Calculated properties

Q: What does r²SCAN give for Sr10N4SeS3 (space group P1, #1) (-3% isotropic strain within the (010) plane)?
A: The hole effective mass (harmonic mean over directions) is 1.729 m0, the energy relative to the unstrained structure is 15.96 meV/atom and the average in-plane stress (tensile positive) is -3.446 GPa.

Q: What does PBEsol give for NaAgTe (space group Cmme, #67)?
A: The hole effective mass (harmonic mean over directions) is 0.798 m0.

Task: estimate the HLE17 result for Na3PSe4 (space group Pmn2_1, #31) (remark: doubtful).
Answer: hole effective mass (harmonic mean over directions) 2.640 m0

Task: estimate the PBEsol result for C12H12Cl4N2Pd (space group P-1, #2) (remark: doubtful).
Answer: hole effective mass (harmonic mean over directions) 2.564 m0

Task: estimate the LDA result for SiH3F (space group P21/c) (+2.25% shear strain between [001] and [010]) (remark: doubtful).
Answer: hole effective mass (harmonic mean over directions) 2.573 m0

Task: estimate the TPSS result for K2CaI4 (space group I4/mmm).
Answer: hole effective mass (harmonic mean over directions) 1.527 m0

Task: estimate the rVV10 result for C2H2BClF3N (space group P-1, #2) (at a pressure of 1.5 GPa) (remark: doubtful: two programs disagree under rVV10).
Answer: hole effective mass (harmonic mean over directions) 3.928 m0

Q: What does r²SCAN give for LiZnCdGaSe4 (space group I-4, #82) (+1.5% isotropic strain within the (110) plane)?
A: The hole effective mass (harmonic mean over directions) is 0.403 m0, the energy relative to the unstrained structure is 2.926 meV/atom and the average in-plane stress (tensile positive) is 1.235 GPa.

Task: estimate the r²SCAN+D3(BJ) result for ScOI (space group C2/m, #12).
Answer: hole effective mass (harmonic mean over directions) 0.716 m0

Q: What does LDA give for HgB2C8N8 (space group P-3m1, #164) (remark: doubtful)?
A: The hole effective mass (harmonic mean over directions) is 4.499 m0.

Q: What does GAM give for FePSe (space group P2_1/c, #14) (-0.75% uniaxial strain parallel to [001])?
A: The hole effective mass (harmonic mean over directions) is 0.943 m0.

Q: What does rev-vdW-DF2 give for CdBi2S4 (space group R-3m, #166) (+0.75% uniaxial strain parallel to [1-100])?
A: The hole effective mass (harmonic mean over directions) is 0.879 m0, the energy relative to the unstrained structure is 0.271 meV/atom and the uniaxial stress σ (positive in tension) is 0.525 GPa.

Q: What does mTASK give for C2N2Te (space group Cmce)?
A: The hole effective mass (harmonic mean over directions) is 1.553 m0.

Task: estimate the PBEsol result for ordered CdS0.75Se0.25 (space group Pm, #6).
Answer: hole effective mass (harmonic mean over directions) 0.272 m0

Task: estimate the r²SCAN result for Mg2ZnBN3 (space group P63/mmc) (-1.5% biaxial strain in the (0001) plane).
Answer: hole effective mass (harmonic mean over directions) 0.469 m0, energy relative to the unstrained structure 4.931 meV/atom and average in-plane stress (tensile positive) -4.290 GPa

Task: estimate the GLLB-SC result for Pb4SbBr5 (space group C2/m, #12).
Answer: hole effective mass (harmonic mean over directions) 0.279 m0

Task: estimate the HSE06 result for Si2CN4 (space group Aea2) (-4.5% biaxial strain in the (010) plane) (remark: doubtful).
Answer: hole effective mass (harmonic mean over directions) 1.852 m0

Q: What does BEEF-vdW give for MgPb4SSe4 (space group I4/m, #87) (at a pressure of 1.5 GPa)?
A: The hole effective mass (harmonic mean over directions) is 0.234 m0.

Q: What does vdW-DF-C09 give for ZrMo2O8 (space group P-3m1, #164) (+2% uniaxial strain parallel to [1-100]) (remark: doubtful)?
A: The hole effective mass (harmonic mean over directions) is 3.958 m0.

Task: estimate the r²SCAN+rVV10 result for InGaS3 (space group Cmc2_1, #36) (+1.2% isotropic strain within the (010) plane).
Answer: hole effective mass (harmonic mean over directions) 0.796 m0

Task: estimate the PBEsol result for GaAl4P4As (space group R3m, #160) (shear strain of +1.2% between the [0001] and [11-20] directions).
Answer: hole effective mass (harmonic mean over directions) 0.329 m0, median photon energy of the optical transitions 4.490 eV, energy relative to the unstrained structure 0.374 meV/atom and shear stress 0.478 GPa

Q: What does HSE06+D3(BJ) give for C8H18N2O4 (space group C2/m, #12) (remark: doubtful)?
A: The hole effective mass (harmonic mean over directions) is 3.590 m0.

Task: estimate the PBEsol result for MgAg2SiTe4 (space group I-42m, #121) (-1% uniaxial strain parallel to [110]).
Answer: hole effective mass (harmonic mean over directions) 0.203 m0, energy relative to the unstrained structure 0.391 meV/atom and uniaxial stress σ (positive in tension) -0.406 GPa

Q: What does mBEEF give for Pd2TeSeO6 (space group Cm) (+2% uniaxial strain along [010]) (remark: doubtful)?
A: The hole effective mass (harmonic mean over directions) is 2.444 m0.

Q: What does mBEEF give for BaSrTl2I6 (space group R3, #146)?
A: The hole effective mass (harmonic mean over directions) is 1.156 m0 and the median photon energy of the optical transitions is 6.490 eV.

Q: What does HSE06 give for 87R-SiC (space group R3m, #160) (+1.6% isotropic strain within the (0001) plane) (remark: doubtful: the result may have an error that comes from the set-up or the analysis)?
A: The hole effective mass (harmonic mean over directions) is 0.560 m0.
When unstrained SiC (α, hexagonal, P63mc) is measured, the hole mass is 1 m_e.

Task: estimate the r²SCAN result for CdHgZn3Se5 (space group R3m, #160).
Answer: hole effective mass (harmonic mean over directions) 0.239 m0

Q: What does LDA give for SiO2 (space group P2_1, #4) (shear strain of +3% between the [100] and [010] directions)?
A: The hole effective mass (harmonic mean over directions) is 2.241 m0, the energy relative to the unstrained structure is 0.874 meV/atom and the shear stress is 0.739 GPa.

Task: estimate the r²SCAN result for MgHg3Se2Te2 (space group Cmm2) (remark: doubtful: the gap is so narrow that the bands may be inverted).
Answer: hole effective mass (harmonic mean over directions) 0.108 m0

Task: estimate the PBEsol result for LaTaO4 (space group Cmc21) (+1.5% uniaxial strain along [100]) (remark: doubtful).
Answer: hole effective mass (harmonic mean over directions) 2.335 m0

Task: estimate the GLLB-SC result for Pb4H6Cl10Si4 (space group P-1) (remark: doubtful).
Answer: hole effective mass (harmonic mean over directions) 6.678 m0

Task: estimate the r²SCAN+rVV10 result for Ge2ZnO3 (space group P2_1/m, #11).
Answer: hole effective mass (harmonic mean over directions) 0.945 m0